Simulation summary

compound  space group  system  theory  remark  result  experiment
NaScSe2  R-3m  -  LDA  -  calculated direct band gap 1.855 eV  -
CuMnO2  P-1  -  LDA+U  -  electron band mass 1.02 m_0  -
HfMoSi  Pnma  -  r2SCAN  -  N(E) within ~0.4 eV of E_F 0.397 states/eV per atom  -
Ge3N4 (germanium(IV) nitride)  P31c  +1% biaxial strain in the (10-10) plane  PBEsol  -  calculated energy band gap 2.09 eV  -
Sr3Ga2O5Cl2  I4/mmm  -  PBE+D3(BJ)  -  hole effective mass (harmonic mean over directions) 1.494 m_0  -
BiSb3Te6  R3m  +1% uniaxial strain along [1-100]  PBE+D3(BJ)  -  cell volume per atom 32.1 Å^3/atom  -
SiSn  Cm  +1% biaxial strain in the (001) plane  PBEsol  doubtful  N(E) within ~0.4 eV of E_F 0.429 states/eV per atom; total energy per atom referenced to zero strain 0.820 meV/atom  -
Sb2STe2  P3m1  -  PET-MAD-S 1.6+D3(BJ) (machine-learned potential)  -  bulk modulus 35 GPa  -
ZrNbCN  P4/mmm  -  PBEsol  -  ΔE_f -1.15 eV/atom  -
NbVP2  Imm2  -4.5% biaxial strain in the (001) plane  PBE  -  cell volume per atom 14.1 Å^3/atom  -
PtPdSi2  Pmc21  -  r2SCAN  -  cell parameter a 3.543 Å; b-axis lattice constant 6.048 Å; lattice constant c 5.582 Å; volumetric mass density 9.931 g cm⁻³; average nearest-neighbor distance ⟨d_NN⟩ 2.428 Å; shortest Si–neighbor distance in the first coordination shell 2.408 Å  -
Re2SSe2Te  P3m1  -  LDA  -  N(E) within ~0.2 eV of E_F 0.810 states/eV per atom; maximum local spin moment 0.000 μB  -
Pb2ZrNbO6  P4/mmm  -  MACE-MPA-0 (machine-learned potential)  without LO-TO splitting  maximum zone-center phonon frequency (no LO-TO splitting) 615 cm^-1  -
Cd3Hg2Te5  R3m  -1% biaxial strain in the (100) plane  MACE-MPA-0 (machine-learned potential)  -  cell volume per atom 36.5 Å^3/atom  -
LiLaAg4Ge4  P4mm  -  PBEsol  -  ΔE_f -0.18 eV/atom  -
NaBaTiBiO6  F-43m  -  r2SCAN  -  cell volume per atom 13.3 Å^3/atom  -
Zn4S3Se  P3m1  +0.5% biaxial strain in the (11-20) plane  PBEsol  -  static dielectric constant κ 9.4  -
V3CP  Cmcm  -  PBE  -  cell parameter a 3.121 Å; b-axis lattice constant 9.677 Å; lattice constant c 7.523 Å  -
3R-gallium(II) selenide  -  -  PBE+D3(BJ)  -  ΔE_f -0.56 eV/atom  GaSe (phase not stated): formation enthalpy = -145 kJ/mol, or -0.7514 eV/atom (single crystal, 298.15 K, combustion and synthesis calorimetry)
TiZrN2  P4/mmm  -  PBEsol  -  volumetric mass density 6.489 g cm⁻³; average nearest-neighbor distance ⟨d_NN⟩ 2.201 Å; cell parameter a 3.116 Å; lattice constant c 4.403 Å; avg. NN distance at the Ti site (6 neighbors) 2.203 Å  -
bcc niobium metal  -  -  LAK  -  bulk modulus 162 GPa  bulk modulus = 173.03 GPa (low-temperature limit)
kappa-Fe3AlC  -  -0.75% uniaxial strain along [001]  PET-OMat-S (machine-learned potential)  -  cell volume per atom 10.4 Å^3/atom  -
BaSr2Cl6  P-6  -4.5% biaxial strain in the (0001) plane, other dimensions held  BLYP  -  electron band mass 0.57 m_0  -
La3ScC  Pm-3m  -  PET-MAD-S 1.6 (machine-learned potential)  -  VRH shear modulus G 19.61 GPa; modulus of elasticity (Hill average) 50.21 GPa; elastic constant C11 77.23 GPa; elastic constant C12 18.53 GPa; elastic constant C44 14.89 GPa; ν_VRH 0.280  -